Simulation summary

With RPBE ΔSCF on r2SCAN+rVV10 geometries, we obtain for an N atom (in C6H18HfN3; bonded to 2 C and Hf, and to Mo of the surface) of reacted Hf(NMe2)4 (split into C6H18HfN3 (on Mo and O) and C2H6N (on Mo)) on Mo(110), with half a layer of O in threefold hollows (2×1) (coverage 0.89 per nm²) (remark: not checked against measurements; other products may be lower) a core-level N 1s binding-energy shift (relative to N bonded to 2 C and Hf in gaseous Hf(NMe2)4, after adding the adsorbate-free surface's work function) of 0.28 eV.